DFT results

AgCd3Cl8 (C2/m) / DFT-HSE06 / calculated band gap 1.09 eV
Fr2OsBrClF4 (Fmm2) / DFT-r2SCAN / volume 25.4 Å³/atom
NaAgSr2Cl6 (R3) / r2SCAN+rVV10 / mean Bader charge (Na) 0.88 e / mean Bader charge (Ag) 0.62 e / mean Bader charge (Sr) 1.64 e / mean Bader charge (Cl) -0.80 e
TaNb5Rh2 (P-4m2) / DFT-r2SCAN / formation energy -0.32 eV/atom
KU3O9 (Cmmm) / r2SCAN+U / mean Bader charge (K) 0.90 e / mean Bader charge (U) 3.03 e / mean Bader charge (O) -1.11 e
RbGeIBr2 (P21/m) / r2SCAN+rVV10 / field gradient Vzz (Rb) 0.98 ×10²¹ V/m² / field gradient's asymmetry (Rb) 0.96 / quadrupole coupling size (Rb) 3.16 MHz / highest NQR line (Rb) 1.81 MHz / field gradient Vzz (Ge) -7.73 ×10²¹ V/m² / field gradient's asymmetry (Ge) 0.05
Ba2YMoO6 (P21/c) / r2SCAN+U / mean Bader charge (Ba) 1.58 e / mean Bader charge (Y) 2.19 e / mean Bader charge (Mo) 2.67 e / mean Bader charge (O) -1.34 e
La4FeOS6 (P63mc) / DFT-r2SCAN / formation energy -2.36 eV/atom
ScCoPtSn (F-43m) / DFT-r2SCAN / volume 16.6 Å³/atom
BaInGe (P63/mmc) / DFT-r2SCAN / plasma frequency 2.49 eV / rms Fermi velocity 3.97 ×10⁵ m/s / resistivity times mean free path 33.7 ×10⁻¹⁶ Ω m² / lowest plasma frequency 2.33 eV / highest plasma frequency 2.78 eV / resistivity times mean free path along best axis 30.0 ×10⁻¹⁶ Ω m²
Lu5Ga3 (P63/mcm) / DFT-r2SCAN / wavelength (dip in reflectance) 580 nm / reflectance (dip in reflectance) 51 %
CaCuAl3 (I4mm) / DFT-r2SCAN / resistivity times mean free path along worst axis 12.5 ×10⁻¹⁶ Ω m²
CaSc3Pd8 (R3m) / DFT-r2SCAN / unscreened plasma energy of free electrons 3.33 eV / lowest plasmon 8.58 eV / plasmonic quality −ε1/ε2 at 633 nm 0.17 / sunlight absorbed by an opaque piece 37 % / daylight through a 10 nm film 22 % / width of hyperbolic range 0.00 eV
Li2MgSiSe4 (Pmn21) / DFT-r2SCAN / distance to the next valence band 0.05 eV
YHfRh2 (P4/mmm) / DFT-r2SCAN / plasma frequency 5.64 eV / rms Fermi velocity 5.93 ×10⁵ m/s / resistivity times mean free path 9.71 ×10⁻¹⁶ Ω m² / lowest plasma frequency 4.52 eV / highest plasma frequency 6.12 eV / resistivity times mean free path along best axis 8.40 ×10⁻¹⁶ Ω m²
Mg2Zr (I4/mmm) / DFT-r2SCAN / volume 22.3 Å³/atom
ScTaIr2Sb2 (Pmn21) / r2SCAN shifted to the HSE06 gap / refractive index at long wavelengths 3.73 / electronic permittivity 13.9 / refractive index at 589 nm 4.45 / birefringence at long wavelengths 0.014 / birefringence at 589 nm 0.011 / onset of direct absorption at 1 per μm 2.12 eV
LaSF (P63/mmc) / DFT-r2SCAN / mean Bader charge (La) 2.12 e / mean Bader charge (S) -1.31 e / mean Bader charge (F) -0.81 e
HfAgAu4 (C2/m) / DFT-r2SCAN / elastic constant (C44) 42.7 GPa / elastic constant (C55) 4.8 GPa / elastic constant (C66) 54.6 GPa / elastic constant (C15) 3.7 GPa / elastic constant (C25) -4.7 GPa / elastic constant (C35) -17.3 GPa
Ta4NbRu (P4/mmm) / DFT-r2SCAN / unscreened plasma energy of free electrons 6.02 eV / least unscreened plasma energy over polarisations 4.10 eV / lowest plasmon 22.44 eV / plasmonic quality −ε1/ε2 at 633 nm 0.21 / sunlight absorbed by an opaque piece 35 % / daylight through a 10 nm film 19 %
C7H4Cu2N6 (P212121) / r2SCAN+rVV10 / calculated least direct gap 1.81 eV
K2PbSnTe4 (I-42m) / r2SCAN+rVV10 / field gradient Vzz (Sn) -1.38 ×10²¹ V/m² / field gradient's asymmetry (Sn) 0.00 / field gradient Vzz (Te) 44.7 ×10²¹ V/m² / field gradient's asymmetry (Te) 0.67
NiPd2Bi4 (C2/m) / DFT-r2SCAN / colour CIELAB (L*) 86 / colour CIELAB (a*) 0.00 / colour CIELAB (b*) 3 / colour CIELAB (C*) 3
CsPbNpTe3 (P21/m) / r2SCAN+rVV10 / sizes of spin moments (with spin-orbit coupling, Np) 3.69 μB / net spin moment (with spin-orbit coupling) 3.87 μB per formula unit
CoNi4Ga5 (P4/mmm) / DFT-r2SCAN / interband ε2 (0.5 eV) 25 / interband ε2 (0.75 eV) 22 / interband ε2 (1 eV) 8.3 / interband ε2 (1.25 eV) 7.8 / interband ε2 (1.5 eV) 7.8 / interband ε2 (2 eV) 9.6
Ra2YbSnO6 (Fm-3m) / DFT-r2SCAN / magnetic moment 0.00 μB/atom
YbB4O7 (Pmn21) / DFT-r2SCAN / energy above hull 0.0 meV/atom / cohesive energy 6.65 eV/atom / density 5.60 g/cm³ / formation energy with spin-orbit coupling -2.744 eV/atom
BaPt(AsO4)2 (C2/m) / DFT-HSE06 / calculated least direct gap 3.52 eV / calculated band gap with spin-orbit coupling 3.44 eV / calculated least direct gap with spin-orbit coupling 3.60 eV
BaSrLaBiO6 (P222) / DFT-r2SCAN / electron mass (along c) 0.50 m_e / electron mass (along a) 0.59 m_e / electron mass (along b) 0.60 m_e
EuHg2 (P6/mmm) / DFT-r2SCAN / largest spin moment within a sphere 6.91 μB
Rb2MnSnSe4 (Fddd) / r2SCAN+rVV10 / mean Bader basin volume (Rb) 30.3 Å³ / mean Bader basin volume (Mn) 15.5 Å³ / mean Bader basin volume (Sn) 20.4 Å³ / mean Bader basin volume (Se) 40.9 Å³
monoclinic CuF2 / DFT-r2SCAN / electrons per atom (filled shells, Cu 3d) 9.1 / band centre from the valence band top (filled shells, Cu 3d) -1.94 eV / electrons per atom (filled shells, F 2p) 5.7 / band centre from the valence band top (filled shells, F 2p) -4.38 eV